CuSnF6 (copper tin fluoride) in #163 was studied in r2SCAN, where its magnetization M equals 0.12 μB per atom.

B7NP6 in I-4m2 (-1.5% biaxial strain in the (001) plane) was studied in GFN1-xTB (tight binding), where its volume per atom equals 10.8 A^3/atom.

Sn2WMoS8 (tin tungsten molybdenum sulfide) in #156 (-1.5% [1-100] uniaxial strain, lateral dimensions fixed) was studied in r2SCAN+D3(BJ), where its E_strain equals 3.016 meV atom⁻¹ and its tension-positive uniaxial stress equals -3.093 GPa.

Rb2TiWN4 (rubidium titanium tungsten nitride) in #82 (-1% (001) biaxial strain) was studied in PBEsol, where its calculated VBM–CBM gap equals 1.76 eV.

Within r2SCAN+rVV10, MoSeTe in #8 (-1.5% biaxial strain parallel to (100), zero out-of-plane strain) (remark: doubtful) is found to have a hole effective mass (harmonic mean over directions) of 0.954 m₀.

ScPd2Al3 in P6/mmm was studied in r2SCAN, where its formation enthalpy equals -0.82 eV per atom.

Na2TeF6 in #163 was studied in LDA, where its volume per atom equals 13.8 A^3/atom.

LaAuO2 (lanthanum gold oxide) in #58 (+1% (010) biaxial strain) was studied in PBEsol, where its volume per atom equals 16.8 A^3/atom.